First-principles data

| Formula | Case | Functional | Remark | Mean number of C neighbours of C | Mean number of Ta neighbours of C | Mean number of C neighbours of Ta | Mean number of Ta neighbours of Ta |
|---|---|---|---|---|---|---|---|
| amorphous TaC | without spin, neighbours within 0.45 Å of the summed covalent radii | DFT (r2SCAN) | a learned potential made the glass | 0.33 | 5.36 | 5.36 | 10.55 |